Simulation summary

crystal, system, functional, distance from Ni to B (the 4th nearest B) [Å], stretching force constant between Ni and B (the 4th nearest B) [eV/Å²]
zinc blende BN, "interstitial Ni, neutral", HSE06, 2.02, 4.8